Calculated properties

Within r2SCAN+rVV10, CsS$_{3}$U [Pm$\bar{3}$m, No. 221] is found to have a magnetic moment per atom of 0.00 Bohr magnetons per atom.
AgSe$_{4}$TiV [P2/m, No. 10] was studied in r2SCAN+rVV10, where its magnetic moment per atom equals 0.29 Bohr magnetons per atom.
Ce$_{2}$Ni$_{3}$Si$_{5}$ [Ibam, No. 72] was studied in r²SCAN, where its magnetic moment per atom equals 0.00 Bohr magnetons per atom.
Ba$_{3}$O$_{7}$Pd$_{2}$ [I4/mmm, No. 139] was studied in r²SCAN, where its magnetic moment per atom equals 0.00 Bohr magnetons per atom.